When the gas-phase ligand exchange MoO2(acac)2 + BH3 → MoH(O)2(acac) + BH2OC(CH3)(CHC(CH3)(O)) (acac: acetylacetonate) is calculated with ωB97X-D3(BJ) (ωB97X-V for some structures), the S(TS) − ΣS(isolated starting reactants) at 298 K and 1 bar for step 1 of 2 on the singlet path is -164.6 J/(mol K) and the zero-point vibrational energy (ZPVE) of the transition state relative to the separated reactants for singlet step 1 of 2 is 14.7 kJ/mol. When Be_Si–Ge_Si in 4H-silicon carbide (4H polytype, charge -1, spin 1/2, on the hexagonal site of Si and the hexagonal site of Si, about C1 symmetry, nucleus: Ge with 4 C at 1.94 to 1.98 Å, part of the defect, 4.84 Å from the atom with the most spin) is calculated with PBEsol on HSE06 geometries, the ⁷³Ge quadrupolar coupling constant is 10.3 MHz and the net unpaired spin inside the atomic Voronoi polyhedron is 0.014 electrons. We ran r2SCAN+rVV10 on a loss peak (mostly the O-H stretch of weakly hydrogen-bonded OH bonded to two Hf) in the infrared difference spectrum (after less before, reacting groups only, field normal to the surface, 20 cm-1 line width) of the step O-H* + (O)2HfCl2* → (O)3HfCl* + HCl (earlier: HfCl4 binds at O-H and loses Cl as HCl, then the grafted group loses Cl as HCl to another O-H; one surface proton had also moved) on hydroxylated m-HfO2(001) (7.6 μ-OH per nm²) (1.1 nm² surface cell) (remark: not checked against measurements; the product may have lower forms) and found that its IR band strength lost per cell, taken as that of one line with the same peak amplitude is 35 km/mol. When a heterostructure of monolayer PtSe2 on polar monolayer CuBiP2Se6 (√3×√3/1×1 supercell, twist angle 30°, polar layer strained to match, its polarization pointing away from PtSe2, which is on its Cu-free side) is calculated with rev-vdW-DF2 (remark: not checked against measurements; sensitive to the choice of valence shells), the interlayer binding energy per unit area is 19.21 meV Å⁻² and the interlayer distance between facing atomic planes is 3.080 angstrom. When a near-interface Ge vacancy in SiO2/Si0.5Ge0.5(001) (Si0.5Ge0.5 pseudomorphic to Si) (distance into Si0.5Ge0.5 from interface 1: 4.9 Å, first coordination shell of 2 Ge and 2 Si) is calculated with DFT (r2SCAN) (remark: one site in one model; the same calculation in HSE06 missed its lab check), the defect effective U parameter centered on charge state 0 is 0.38 eV. We ran DFT (r2SCAN) on rutile GeO2 (P42/mnm) with W on 4.17% of the Ge sites (1.5×10²¹ cm⁻³) (periodic array of neutral dopants, at the undoped r2SCAN lattice, site symmetry mmm, no spin-orbit coupling) (remark: not checked against measurements; another form is close in energy, and other methods may prefer it; one dopant per cell can't show mixed charge states; dopant states pin the Fermi level, so the carrier count is an estimate) and found that its number of free electrons per dopant atom is 0.04. When diffusion of Mg along the Σ9 (221)[1-10] symmetric tilt grain boundary of fcc Al is calculated with DFT-PBEsol (remark: the same calculation in r2SCAN missed its lab check), the activation enthalpy of diffusion in the [11-4] direction, including any defect formation enthalpy is 0.96 eV. We ran DFT (r2SCAN) on the Sc_Al defect in α-alumina [R-3c] (most favourable atomic arrangement for each defect charge) (remark: not checked against measurements) and found that its V_rel (q = -1, E_F = VBM) is 10.5 Å3 and its relaxation volume ΔV_rel of the -1 charge state, Fermi energy at the conduction band edge is 2.6 Å3. When Ge-substituted AlN (P63mc, Al-site dopant fraction 6.25%, dopant concentration 3.0×10²¹ cm⁻³) (periodic neutral impurities, r2SCAN lattice of the undoped host, spin-orbit coupling neglected) is calculated with LAK on r2SCAN geometries (remark: not checked against measurements; its carriers are neither clearly free nor bound), the computed center of gravity of the majority-spin in-gap impurity band relative to the valence-band maximum is 4.75 eV, the computed in-gap impurity band minimum above the VBM (majority spin) is 3.80 eV, the computed majority-spin in-gap impurity band maximum above the valence band edge is 5.27 eV, the electron occupancy of the in-gap impurity band in the majority-spin channel is 81 %, the Ge character of the majority-spin in-gap impurity band is 37 % and the contribution of the atoms neighboring Ge to the majority-spin in-gap impurity band is 50 %. When gaseous RhCl3 (10 Pa in 100 Pa of N2) is calculated with unimolecular rate theory on CCSD(T)//PBE0-D3(BJ) (remark: the same calculation in ωB97M-V missed its lab check on main-group rates; the vapour is mostly oligomers, which may decompose faster; faster routes may be missing; the fastest channel needs a change of spin, so may be far slower; a ground state's spin is unsure; the program warned about an electronic state), the log10 of an upper bound on the total one-step unimolecular decomposition rate by way of monomers in s⁻¹ at 100 °C is -21.9, the log10 of an upper bound on the total one-step unimolecular decomposition rate by way of monomers in s⁻¹ at 200 °C is -13.5, the log10 of an upper bound on the total one-step unimolecular decomposition rate by way of monomers in s⁻¹ at 300 °C is -8.1, the log10 of an upper bound on the total one-step unimolecular decomposition rate by way of monomers in s⁻¹ at 400 °C is -4.4 and the temperature at which an upper bound on the total one-step unimolecular decomposition rate by way of monomers reaches 0.01 s⁻¹ is 495 °C. We ran binary-encounter-Bethe (BEB) theory on Hartree-Fock orbitals with an ωB97M-V threshold on gaseous NF3 (name: nitrogen trifluoride) (remark: this method missed its lab check) and found that its maximum total EI cross section is 4.43 Å². We ran BEEF-vdW on rev-vdW-DF2 geometries on an ordered monolayer of the thiol C4H10S (R-SH → RS* + H*, R = butyl, H* on a surface anion) on bare tetragonal SrTiO3(001), SrO-ended (remark: this kind of calculation missed its lab check; at one density or more, protons moved, so the layer isn't quite the equation's product) and found that its optimal packing density in terms of energy per molecule, comparing 3.3 and 4.95 is 3.30 molecules/nm². When Sr_Zr–Va_O in m-zirconia (most favourable atomic arrangement for each defect charge) is calculated with hybrid DFT (HSE06) (remark: not checked against measurements), the defect relaxation volume for q = 0 is 8.2 Å3, the dE_f/dε for biaxial strain in the (001) plane, tension positive, q = 0 is -146 meV/% and the ∂E_form/∂ε for [100] uniaxial loading with free lateral relaxation, tensile strain positive, charge 0 is -38 meV/%. We ran r2SCAN+rVV10 on antipolar orthorhombic (Pbca) ZrO2 with Ge on 6.25% of the cation sites and Ce on 6.25% of the cation sites (stress-free, one quasi-random Zr28Ge2Ce2O64 cell) and found that its volume per cation is 33.74 Å3. When bond scission in Si3H8* to give SiH3SiH2* and SiH3* on Si-terminated CoSi2(111) with a pre-existing Cl adlayer of 9.0 atoms per nm² (supercell area of 1.12 nm²) is calculated with harmonic transition-state theory on rev-vdW-DF2 (remark: this method missed its lab check on clean surfaces' barriers; the surface itself rearranges; may include a further rebuilding of the surface; only an estimate, as no saddle converged), the log10 of the rate constant of the forward reaction in s⁻¹ at 200 °C is -14.9, the log10 of the rate constant of the forward reaction in s⁻¹ at 300 °C is -9.9, the log10 of the rate constant of the forward reaction in s⁻¹ at 400 °C is -6.3 and the log10 of the probability of reaction per impinging gas molecule at 300 °C, provided the layer does not block it is -23.2. When an H atom (neighbours Ga at 1.66 Å (which has 3 O), In at 2.17 Å (3 O), In at 2.34 Å (5 O); nearest O at 2.54 and 2.73 Å) at an O vacancy holding one H (charge 0; as H on metal; the missing O was bonded to 2 In, 1 Ga and 1 Zn; nearest metals Ga at 1.8 Å, In at 2.0 Å, In at 2.5 Å, Zn at 2.6 Å and In at 3.2 Å) in amorphous InGaZnO4 of low density (5.53 g/cm³) is calculated with DFT (r2SCAN) (remark: not checked against measurements; a learned potential made the glass; this form is never the stable one in HSE06), the isotropic hyperfine coupling a_iso(¹H) is 101 MHz, the principal ¹H hyperfine coupling constant of least magnitude is 94.0 MHz, the middle eigenvalue of the ¹H hyperfine matrix (ordered by magnitude) is 96.0 MHz and the principal value of A(¹H) with the largest magnitude is 112 MHz. When a threefold-coordinated As with a dangling bond (bonded to three Ga) near the HfO2/GaAs(110) interface (1.3 Å into the GaAs from interface 1, the upper (110) face of GaAs against HfO2, total charge 0, reaction: As• + HF → As-F + H) is calculated with DFT (r2SCAN) (remark: one path at one site in one model; the released atom ends up bonded, not free; an end point may not be fully relaxed; may include a change elsewhere in the stack; more than one step, with one saddle converged; the path dips below its start; the path dips below its end; only H's modes are counted, with one too many at the saddle; not checked against measurements), the zero-point energy correction to the forward activation energy, with hydrogen is -0.100 eV, the ZPE correction to E_a,fwd with D in place of H is -0.071 eV, the change in reverse barrier height due to zero-point energy, H case is -0.061 eV, the ΔZPE‡_rev (D) is -0.043 eV, the ZPE correction to the reaction energy (H) is -0.039 eV and the ΔZPE of reaction for D is -0.028 eV. When Al dopant on the C lattice site at the Shockley partial with 90° between its line and Burgers vector in C (carbon) [Fd-3m] (Burgers vector 1/6⟨112⟩, line along ⟨110⟩, glide plane (111), core structure: glide set, with the double-period reconstruction, one defect per 10.1 Å of line) is calculated with DFT (r2SCAN), the distance between aluminum and its closest atom in the bulk, charge -1 is 1.77 angstrom and the q_Löwdin(Al), bulk, defect charge -1 is 1.05 e. We ran TASK on a Si vacancy with added 2 H near the interface of pseudomorphic Si0.75Ge0.25 on Si(001) (3.4 Å into the Si from interface 1) (remark: one site in one model; the same calculation in HSE06 missed its lab check) and found that its defect transition level (0/-1) above E_V of Si0.75Ge0.25 is 0.54 eV. We ran DFT (r2SCAN) on Sn on Ga's site at the As core of the 90° Shockley partial in GaAs [F-43m] (Burgers vector 1/6⟨112⟩, line along ⟨110⟩, glide plane (111), core structure: glide set, with the double-period reconstruction, one defect per 16.0 Å of line) and found that its Sn nearest-neighbour distance at the dislocation core (q = -1) is 2.57 angstrom, its Löwdin atomic charge of Sn at the dislocation core (defect charge state -1) is 0.46 e, its distance r from the core center, most stable site, charge state -1 is 0.5 angstrom and its excess Voronoi volume of its most stable site in the clean dislocation core, for charge state -1 is 3.0 %. When the gas-phase dissociation LaCp2(SH) → LaCp2 + SH is calculated with ωB97M-V//ωB97X-D3(BJ) (remark: not checked against measurements), the ΔE_diss(0 K) is 4.15 eV. When the surface reaction WO2Cl2* → WOCl2* + O* on silicon-terminated tetragonal WSi2(112) precovered with 4.0 N(CH3)2/nm² (supercell area of 1.24 nm²) is calculated with RPBE//rev-vdW-DF2 (remark: the surface itself rearranges; the layer rearranges into a higher form than its reference, and a lower one may exist; any barrier to entering the layer is left out), the E_a,app (from the gas-phase reactant) is 2.24 eV. We ran r2SCAN+rVV10 on a perovskite (SrZrO3)_8 cell with 1 O missing and Sr occupying 1 of the Zr positions (most stable of the configurations tested, unstressed, P1 space group) (remark: not checked against measurements) and found that its computed bandgap is 2.97 eV. We ran PBEsol on r2SCAN geometries on the Fe_Pd defect in Pd2Si (palladium silicide) [P-62m] (lowest of the nonequivalent sites, elemental-reference or zero-vacancy-energy bounds for the rich limits, equilibrium with other compounds disregarded) (remark: not checked against measurements) and found that its dissolution energy of Fe from bulk Fe (Pd-rich) is 1.48 eV and its dissolution energy of Fe from bulk Fe (Si-rich) is 0.33 eV.